Computed values

| Formula | Functional | Remark | Result |
|---|---|---|---|
| P2/c InNbO4(010) on F-43m BeS(110) | r2SCAN+rVV10 | - | work per unit area to separate the interface into two free surfaces 0.858 J/m²; shortest nearest-neighbour distance across the interface 1.60 angstrom; dipole potential step across the interface -1.78 eV |
| Re(0001)/Sr-terminated SrHfO3(010) interface | r2SCAN+rVV10 | this method failed a lab check: a work of adhesion's change between two substrates | reversible work per unit area to separate the interface into two free surfaces 0.990 J/m²; effective work of adhesion min(W_sep, 2γ_metal) 0.990 J/m²; Young's contact angle 134 ° |
| R-3m Bi2Se3(0001) on C2/c BiVO4(010) | r2SCAN+rVV10 | - | work per unit area to separate the interface into two free surfaces 0.311 J/m²; shortest nearest-neighbour distance across the interface 2.99 angstrom; dipole potential step across the interface -0.459 eV |
| Fm-3m Na2Se(110) on P2/c ScNbO4(010) | r2SCAN+rVV10 | - | work per unit area to separate the interface into two free surfaces 0.715 J/m²; shortest nearest-neighbour distance across the interface 2.38 angstrom; dipole potential step across the interface -0.602 eV |
| Sr3BiN(110)/SrF2(111) interface, coincidence cell 2 | r2SCAN+rVV10 | - | work per unit area to separate the interface into two free surfaces 0.333 J/m²; shortest nearest-neighbour distance across the interface 2.44 angstrom; dipole potential step across the interface 0.253 eV |
| In(101)/tetragonal zirconia-type ZrO2(101) interface | r2SCAN+rVV10 | this method failed a lab check: a work of adhesion's change between two substrates | reversible work per unit area to separate the interface into two free surfaces 0.530 J/m²; effective work of adhesion min(W_sep, 2γ_metal) 0.527 J/m²; Young's contact angle 88.8 ° |
| t-HfO2(001)/BaGeF6(10-10) interface | r2SCAN+rVV10 | - | work per unit area to separate the interface into two free surfaces 0.346 J/m²; shortest nearest-neighbour distance across the interface 2.30 angstrom; dipole potential step across the interface 1.03 eV |
| CoSi(110)/MnBi(10-10) interface | r2SCAN+rVV10 | - | work per unit area to separate the interface into two free surfaces 1.65 J/m²; shortest nearest-neighbour distance across the interface 2.59 angstrom; interfacial contact potential 0.605 eV |
| Cu2SnS3(010)/Si3Ge(112) [diamond structure (110)] interface | r2SCAN+rVV10 | - | work per unit area to separate the interface into two free surfaces 2.21 J/m²; shortest nearest-neighbour distance across the interface 2.23 angstrom; dipole potential step across the interface 0.240 eV |
| SrTiO3(100)/LiZnP(110) interface, coincidence cell 2 | r2SCAN+rVV10 | - | work per unit area to separate the interface into two free surfaces 1.09 J/m²; shortest nearest-neighbour distance across the interface 1.98 angstrom; dipole potential step across the interface -0.0947 eV |
| Na(110)/SrPd5(10-10) interface | r2SCAN+rVV10 | - | work per unit area to separate the interface into two free surfaces 2.22 J/m²; shortest nearest-neighbour distance across the interface 2.77 angstrom; interfacial contact potential -2.40 eV |
| HoS(100)/Co2Al9(001) interface | r2SCAN+rVV10 | - | work per unit area to separate the interface into two free surfaces 1.78 J/m²; shortest nearest-neighbour distance across the interface 2.19 angstrom; interfacial contact potential -2.08 eV |
| ScB12(100)/MgAg(100) interface | r2SCAN+rVV10 | - | work per unit area to separate the interface into two free surfaces 2.38 J/m²; shortest nearest-neighbour distance across the interface 2.17 angstrom; interfacial contact potential 1.57 eV |
| GaGeTe in bilayer form | r2SCAN+rVV10 | this method failed a lab check: work of separation | energy per unit area required to separate the layers 0.254 J/m² |
| Mo3Si(100)/TiN(100) interface | r2SCAN+rVV10 | - | work per unit area to separate the interface into two free surfaces 2.11 J/m²; shortest nearest-neighbour distance across the interface 2.33 angstrom; interfacial contact potential 1.19 eV |
| TiCoSb(110)/Ge(110) interface | r2SCAN+rVV10 | - | work per unit area to separate the interface into two free surfaces 3.01 J/m²; shortest nearest-neighbour distance across the interface 2.31 angstrom; dipole potential step across the interface -0.272 eV |
| Li(110)/LuRh2(110) interface | r2SCAN+rVV10 | - | work per unit area to separate the interface into two free surfaces 2.39 J/m²; shortest nearest-neighbour distance across the interface 2.36 angstrom; interfacial contact potential -1.08 eV |
| Co2MnAl(100)/Cu(100) interface | r2SCAN+rVV10 | - | work per unit area to separate the interface into two free surfaces 3.30 J/m²; shortest nearest-neighbour distance across the interface 2.33 angstrom; interfacial contact potential -0.238 eV |
| P63/mmc Ti2InN(0001) on P21/c LaTaO4(001) | r2SCAN+rVV10 | this method failed a lab check: work of separation | work per unit area to separate the interface into two free surfaces 1.83 J/m² |
| R-3m Ba2NF(10-14) on Pm-3m BaSnO3(100) | r2SCAN+rVV10 | - | work per unit area to separate the interface into two free surfaces 3.03 J/m²; shortest nearest-neighbour distance across the interface 2.08 angstrom; dipole potential step across the interface -1.58 eV |
| R-3c LaCuO3(01-12) on F-43m VFeSb(110) | r2SCAN+rVV10 | this method failed a lab check: work of separation | work per unit area to separate the interface into two free surfaces 4.75 J/m² |
| Li(100)/TaMoN(001) interface | r2SCAN+rVV10 | - | work per unit area to separate the interface into two free surfaces 1.57 J/m²; shortest nearest-neighbour distance across the interface 1.92 angstrom; interfacial contact potential 0.390 eV |
| Li3NbO4(100)/IrP3(100) interface | r2SCAN+rVV10 | - | work per unit area to separate the interface into two free surfaces 0.716 J/m²; shortest nearest-neighbour distance across the interface 1.66 angstrom; dipole potential step across the interface -1.43 eV |
| NiAl(111)/rhombohedral Al2O3(0001) interface | r2SCAN+rVV10 | this method failed a lab check: work of separation | work per unit area to separate the interface into two free surfaces 1.60 J/m² |